cubic BAs | r2SCAN meta-GGA | harmonic mean of the directional hole effective masses: 0.217 m0
Sn$_3$SiGe$_4$ (No. 215), phosphorus at the germanium position, 12.5% P doping | DFT (PBE) | lattice parameter a: 6.051 Å | ⟨d⟩ from the doped site to its 4 NNs: 2.617 Å | relative change in volume per atom: -0.117 %
Ta2MoCN2 (Pm) | DFT (PBEsol) | lattice parameter a: 2.925 Å | lattice constant b: 2.847 Å | lattice parameter c: 7.714 Å | mass density: 13.11 g/cm³ | ⟨d$_{NN}$⟩: 2.203 Å | average distance between Mo and its 6 nearest neighbours: 2.203 Å
Cd$_4$S$_3$Te(11-20) (No. 166), 7.8 Å slab | r2SCAN meta-GGA | electron affinity (EA): 4.62 eV